compound & system & theory & remark & l = 0 component of the spin population in the atom's PAW augmentation sphere [electrons] & α minus β p-electron population in the atom's PAW sphere [electrons] \\
\hline
amorphous InGaZnO4 of low density (5.24 g/cm³) & O atom (neighbours Ga at 1.81 Å (which has 3 O), Zn at 1.94 Å (4 O), Zn at 1.95 Å (4 O); 2.88 Å from the defect) at an O vacancy (charge +1; the missing O was bonded to 2 Ga and 1 Zn; nearest metals Ga at 1.7 Å, Ga at 1.8 Å, Zn at 3.3 Å, Ga at 3.9 Å and In at 3.9 Å) & HSE06 on r2SCAN geometries & a learned potential made the glass; this form is never the stable one in HSE06 & 0.005 & 0.047 \\